Calculated properties

Compound, Functional, Remark, ΔE relative to Pm-3n [meV atom⁻¹]
bcc tantalum, HSE, doubtful: it includes the strain energy of another functional's geometry, 12.97